{"formula": "initially bare rutile TiO2(110), after adsorbing 0.9 HF per nm²", "case": "1.15 nm² cell", "xc": "r²SCAN+rVV10", "remark": "from a provisional projection; sensitive to the slab's thickness", "mean ICOHP of the intact O–Ti back bonds before modification, for surface O bonded to 1 H of the added atoms [eV]": -6.06, "bond-averaged ICOHP for intact back bonds from surface O with 1 added H to neighboring Ti, after modification [eV]": -3.58}